rhombohedral Sc1 Si1 Te3 (No. 148), temperature: 300 by r²SCAN+rVV10 => c-axis phonon thermal conductivity κ$_{ph}$ at T = 300 K (Boltzmann transport equation, r²SCAN meta-GGA) 1.12 W/(m·K)